single Y atom on unsupported 1H-phase MoSe2 monolayer with a pore left by removing one Mo and its full shell of six Se by RPBE on r2SCAN+rVV10 geometries (remark: not checked against measurements; the empty opening is metastable; leaving the opening costs more) → through-sheet diffusion barrier from the deepest site 0.35 eV